[HSE06 + spin-orbit coupling] hexagonal antiperovskite Ba3SbN in P63/mmc: Seebeck coefficient along a at zero doping and T = 900 K = -70 uV/K, thermoelectric power of the undoped crystal parallel to the c axis at 900 K = 388 uV/K
[r²SCAN] Ca₄Sn₃GeN₈ in R3̄m, no. 166, at 300 kelvin: phonon frequency below which 50% of the heat is carried = 78 cm^-1, phonon frequency below which 90% of the heat is carried = 287 cm^-1
[r²SCAN] CsNdP₄O₁₂ in P2₁, no. 4: n_b = 1.559, refractive index with the optical electric field at polar angle 16° from the z-axis and azimuthal angle 0° from the x-axis = 1.561, refractive index with the optical electric field at polar angle 74° from the z-axis and azimuthal angle 180° from the x-axis = 1.566
[r²SCAN] double perovskite Sr₂CuWO₆, at 300 kelvin: upper cut-off frequency enclosing 50% of the integrated spectral thermal conductivity κ(ω) for 100 nm grains = 77 cm^-1, upper cut-off frequency enclosing 90% of the integrated spectral thermal conductivity κ(ω) for 100 nm grains = 348 cm^-1